Calculated properties

Calculations on MgAl2B28 [Cm] with DFT (r2SCAN) yield a nearest neighbours (B–B) of 1.70 Å, a nearest neighbours (Al–B) of 2.05 Å and a nearest neighbours (Mg–B) of 2.31 Å.
Calculations on Hf4Mn3Ru [P4/mmm] with DFT (r2SCAN) yield a formation energy of -0.22 eV/atom.
With DFT (r2SCAN), we obtain for MgAgAu14 [P4/mmm] a resistivity times mean free path along worst axis of 11.0 ×10⁻¹⁶ Ω m².
Calculations on La2Ni [P-62m] with DFT (r2SCAN) yield a wavelength (dip in reflectance) of 670 nm and a reflectance (dip in reflectance) of 55 %.
Calculations on sodium bifluoride [R-3m] with DFT (r2SCAN) yield a field gradient Vzz (Na) of 0.48 ×10²¹ V/m², a field gradient's asymmetry (Na) of 0.00, a quadrupole coupling size (Na) of 1.21 MHz, a highest NQR line (Na) of 0.605 MHz, a field gradient Vzz (H) of 0.85 ×10²¹ V/m² and a field gradient's asymmetry (H) of 0.00.
With r²SCAN+U shifted to the HSE06 gap, we obtain for Rb2TlFeF6 [P2_1/c] a refractive index at long wavelengths of 1.60, an electronic permittivity of 2.55, a refractive index at 589 nm of 1.62, a birefringence at long wavelengths of 0.001, a birefringence at 589 nm of 0.001 and a Abbe number of 33.
With DFT (r2SCAN), we obtain for BaCm2O4 [Pnma] a mean Bader charge (Ba) of 1.51 e, a mean Bader charge (Cm) of 2.04 e and a mean Bader charge (O) of -1.40 e.
Calculations on Rb3MoO3F3 [R3] with r²SCAN shifted to the HSE06 gap yield a refractive index at long wavelengths of 1.65, an electronic permittivity of 2.74, a refractive index at 589 nm of 1.68, a birefringence at long wavelengths of 0.126, a birefringence at 589 nm of 0.142 and a Abbe number of 36. Measurements on Rb3MoO3F3 (phase not stated) find a refractive index of 1.583 (at 589 nm).
Calculations on CaZn3V4O12 [P-1] with hybrid DFT (HSE06) yield a calculated band gap of 2.09 eV.
With DFT (r2SCAN), we obtain for Fe2Pd5Cu [I4/mmm] a states at the Fermi level of 0.33 per eV per atom.
Calculations on MgMnS2 [R3m] with DFT (r2SCAN) yield a mean spins with what they induce (Mn) of 4.88 μB.
With DFT (r2SCAN), we obtain for Na2AgTcF8 [Cmmm] a hole mass (along b) of 24 m_e and a hole mass (along a) of 26 m_e.
Calculations on cubic perovskite NdAlO3 [Pm-3m] with hybrid DFT (HSE06) (remark: 4f levels left out) yield a calculated band gap of 4.33 eV.
Calculations on Ag2TeSeS2 [Cc] with DFT (r2SCAN) yield a calculated band gap of 1.26 eV.
Calculations on Cu2TaGe [P4/mmm] with DFT (r2SCAN) (remark: metallic, and in good metals electrons carry most of the heat) yield a bulk over shear modulus of 2.13, a longitudinal sound speed of 5.04 km/s, a transverse sound speed of 2.71 km/s, a mean sound speed of 3.02 km/s, a Debye temperature of 374 K and a minimum lattice thermal conductivity of 1.0 W/(m K).
With DFT (r2SCAN), we obtain for LaCuSnS3 [Pnma] a quadrupole coupling size (Cu) of 12.6 MHz, a highest NQR line (Cu) of 6.54 MHz, a field gradient Vzz (Sn) of -5.29 ×10²¹ V/m² and a field gradient's asymmetry (Sn) of 0.05.
With GW (G0W0@r²SCAN), we obtain for α-triphosphorus pentanitride [C2/c] a calculated least direct gap of 6.23 eV, a quasiparticle weight at valence top of 0.80 and a quasiparticle weight at conduction bottom of 0.83.
With r²SCAN+U+rVV10, we obtain for CsPbCo2Br8 [R-3] a mean Bader charge (Cs) of 0.87 e, a mean Bader charge (Pb) of 1.28 e, a mean Bader charge (Co) of 1.08 e and a mean Bader charge (Br) of -0.54 e.
With DFT (r2SCAN), we obtain for Y3Pt8In [R3m] a field gradient Vzz (In) of -2.09 ×10²¹ V/m², a field gradient's asymmetry (In) of 0.00, a quadrupole coupling size (In) of 39.0 MHz and a highest NQR line (In) of 6.50 MHz.
Calculations on C18H36B20Cu2 [P-1] with r²SCAN+rVV10 yield an electron mass (at 3° from b) of 2.9 m_e, an electron mass (at 13° from [101]) of 5.7 m_e and an electron mass (at 22° from [10−1]) of 9.2 m_e.
With DFT (r2SCAN), we obtain for CaZr2Zn9 [R-3m] a shear modulus of 54.7 GPa, a Young's modulus of 137 GPa, a Poisson ratio of 0.25, a density of 6.72 g/cm³, a hydrostatic bulk modulus of 92.8 GPa and a universal anisotropy index of 0.01.
With DFT (r2SCAN), we obtain for LuY3S4 [C2/m] an interband ε2 (3 eV) of 1.2 and an interband ε2 (5 eV) of 2.9.
With DFT (r2SCAN), we obtain for MgAu4Al2 [P6_3/mmc] a plasma frequency of 6.42 eV, a rms Fermi velocity of 11.5 ×10⁵ m/s, a resistivity times mean free path of 14.5 ×10⁻¹⁶ Ω m², a lowest plasma frequency of 5.68 eV, a highest plasma frequency of 6.76 eV and a resistivity times mean free path along best axis of 13.2 ×10⁻¹⁶ Ω m².
With r²SCAN+rVV10, we obtain for NbVCSe2 [P3m1] a field gradient Vzz (Nb) of -1.65 ×10²¹ V/m², a field gradient's asymmetry (Nb) of 0.00, a quadrupole coupling size (Nb) of 12.7 MHz, a highest NQR line (Nb) of 2.12 MHz, a field gradient Vzz (V) of -1.76 ×10²¹ V/m² and a field gradient's asymmetry (V) of 0.00.
Calculations on Rb3ErF6 [Fm-3m] with DFT (r2SCAN) (remark: 4f levels left out) yield an energy above hull of 57 meV/atom and a density of 4.15 g/cm³.
Calculations on Y6Mg5Sb [Cmmm] with DFT (r2SCAN) yield a shear modulus of 29.0 GPa, a Young's modulus of 72.6 GPa, a Poisson ratio of 0.25, a density of 3.97 g/cm³, a hydrostatic bulk modulus of 48.6 GPa and a universal anisotropy index of 2.2.
Calculations on AgCd2GaSe2S2 [Cm] with r²SCAN+rVV10 shifted to the HSE06 gap yield a refractive index at 589 nm (along b) of 2.39, a refractive index at 589 nm (at 18° from c) of 2.66 and a refractive index at 589 nm (at 43° from a) of 2.68.
With DFT (r2SCAN), we obtain for Sr2PtIn6 [P-3m1] a states at the Fermi level of 0.46 per eV per atom.
Calculations on Mg4MnS5 [C2/m] with DFT (r2SCAN) yield an electron mass (at 2° from a) of 2.3 m_e, an electron mass (along b) of 3.0 m_e and an electron mass (at 2° from the normal to the ab plane) of 31 m_e.
With DFT (r2SCAN), we obtain for AgMg2Nb2O8 [P-1] a nearest neighbours (Nb–O) of 1.80 Å, a nearest neighbours (Mg–O) of 1.99 Å and a nearest neighbours (Ag–O) of 2.10 Å.
With r²SCAN shifted to the HSE06 gap, we obtain for orthorhombic lutetium molybdate a refractive index at 589 nm (along a) of 1.83, a refractive index at 589 nm (along b) of 1.84 and a refractive index at 589 nm (along c) of 1.83.
With r²SCAN+rVV10, we obtain for Rb2KAg3P2 [R-3m] a mean electron effective mass of 0.38 m_e.